| Crystal | Symmetry | Functional | Remark | Energy of mixing from Sr2PbTiO6 and Ca2PbTiO6 in the I4/m structure [meV/atom] |
|---|---|---|---|---|
| TiPbCaSrO6 | I-4 | DFT-PBE | doubtful: it includes the strain energy of another functional's geometry | -0.932 |